Calculated properties

[r²SCAN] Ra2NdPtO6 [Fm-3m, #225]: atomic volume = 15.9 Å3/atom
[r2SCAN+U] Mg14NiMnO16 [Pmmm, #47]: atomic volume = 9.4 Å3/atom
[r²SCAN] Y4Pt2Ga5 [P2/m, #10]: atomic volume = 21.3 Å3/atom
[r²SCAN] Pt5GaBi [P4/mmm, #123]: atomic volume = 17.5 Å3/atom
[r2SCAN+U] Li2UF5 [Pmmn, #59]: atomic volume = 12.7 Å3/atom
[r²SCAN] La2Y3Au2 [C2/m, #12]: atomic volume = 29.8 Å3/atom
[r2SCAN+U+rVV10] Fe2PdBr8 [C2/m, #12]: atomic volume = 30.7 Å3/atom
[r²SCAN] MgAl [Pmma, #51]: atomic volume = 18.8 Å3/atom
[r2SCAN+rVV10] BaHfSe3 [C2/c, #15]: atomic volume = 28.2 Å3/atom
[r2SCAN+rVV10] AuSn3Se2 [I4/mmm, #139]: atomic volume = 24.7 Å3/atom
[r²SCAN] CsNa5Au2 [Immm, #71]: atomic volume = 33.1 Å3/atom
[r²SCAN] SrPd12B6 [R-3m]: atomic volume = 13.6 Å3/atom